First-principles data

bixbyite indium sesquioxide (space group Ia-3, cubic), Sn–Zn complex (SnIn–ZnIn), charge +1, spin 1/2, on the In site with 6 O at a mean 2.19 Å and the In site with 6 O at a mean 2.19 Å, about C1 symmetry, nucleus: In with 6 O at 2.12 to 2.29 Å, 4.79 Å from the atom with the most spin
functional: DD-PBE0 on HSE06 geometries
remark: a lower, rearranged state exists
quadrupolar coupling constant C_Q of ¹¹⁵In: -108 MHz
spin-up minus spin-down electron count in the atom's Voronoi cell: 0.000 electrons